Task: estimate the LAK with a full core hole on r2SCAN geometries result for an O atom (neighbours Zn at 2.00 Å (which has 4 O), Ga at 2.01 Å (5 O), In at 2.06 Å (6 O), In at 2.26 Å (5 O)) in amorphous InGaZnO4 (cooled at 270 K/ps) (defect-free, quenched sample 3, rearranged to a lower form, 1 eV broadening, energy scale calibrated to ZnO's measured peak) (remark: not checked against measurements; a learned potential made the glass).
Answer: oxygen K-edge photoabsorption cross section at peak 1 of 3 0.81 Mb, O K-edge absorption cross section at the 2nd of 3 peaks 0.97 Mb and O K-edge absorption cross section at the 3rd of 3 peaks 0.37 Mb